When a surface Ir atom (bonded to H, O and 9 Ir; 1.2 Å below the adsorbate-free surface's top heavy atom; one of 2 alike) beside reacted SiH2(NMe2)2 (split into C4H12N2Si (on Ir and O), H (on O) and H (on Ir)) on (2×2)-O_fcc/Ir(111) at θ_O = 0.25 (at a coverage of 0.98/nm²) is calculated with PBEsol ΔSCF on r²SCAN+rVV10 geometries (remark: its lab check passed, but had no case like this; other products may be lower), the Ir 4f7/2 core-level binding energy relative to EF (calibrated against one experimental peak) is 60.67 eV and the ΔEB(Ir 4f7/2) relative to the substrate line is -0.14 eV.
When the 11 non-hydroxyl O atoms (those within 4 Å of the defect) at interstitial H (charge +1; as a hydroxyl; nearest metals Zn at 2.4 Å, In at 2.5 Å, Zn at 2.5 Å, In at 2.6 Å and Zn at 2.7 Å) in amorphous In-Ga-Zn oxide (In:Ga:Zn = 1:1:4) is calculated with DFT (r2SCAN) (remark: not checked against measurements; a learned potential made the glass; includes a lasting rearrangement of the glass; without the cell's charged background, about 0.2 eV higher per unit of positive charge), the average initial-state O 1s BE shift vs. the same atoms in the defect-free cell is 0.04 eV.